Simulation summary

PBEsol run on Cd4 S1 Te3 [P-43m, cubic] finished: density = 5.669 g cm⁻³, ⟨dNN⟩ = 2.659 Å, a-axis length = 6.327 Å, S–neighbour distance averaged over the 4 closest atoms = 2.576 Å, Te–neighbour distance averaged over the 4 closest atoms = 2.798 Å
PBEsol run on Ge1 O8 Si1 Sn2 [Imm2, orthorhombic] finished: density = 6.184 g cm⁻³, ⟨dNN⟩ = 1.862 Å, a-axis length = 6.440 Å, cell length b = 6.470 Å, c lattice constant = 6.008 Å, Ge–neighbour distance averaged over the 6 closest atoms = 1.929 Å